Calculated properties

Crystal & Case & Theory & Remark & Result \\
\hline
α-cristobalite SiO$_2$(101) with a surface OCH$_3$ density of 4.9 nm⁻² & etch step (*O)3Si(OCH3) + HF(g) + HF(g) → (*O)2SiF(OCH3) + *OH + HF(g) (HF breaking the Si-O back bond, with a second HF as the proton's relay), 1.63 nm² cell & r2SCAN+rVV10 & not checked against measurements & total adsorption energy of the two co-adsorbed reactants (negative for exothermic adsorption) -1.05 eV; energy of reaction for infinitely separated reactants and products 0.28 eV; energy of the separated products relative to the separated reactants for the best site found -0.47 eV; reaction energy before product desorption (relative to isolated reactants) -0.15 eV \\
diffusion of the interstitial O along the coincidence interface of Al3Sc(111) with N-terminated wurtzite AlN(000-1) & matched at 4:13 surface cells, rotated by 13.9°, AlN strained by 3.2% and 3.2% & DFT-PBEsol & the same calculation in r2SCAN missed its lab check; an idealized interface & defect segregation energy, E$_{seg}$, from the Al$_3$Sc bulk to the boundary (negative for attraction) -1.75 eV \\